crystal  space group  method  result
monoclinic BaPd₇ClF₁₅  Pm, no. 6  r²SCAN0  net magnetization 0.08 μB per atom
MgAl2SiP4  Pc  DFT (r2SCAN)  formation energy -0.61 eV per atom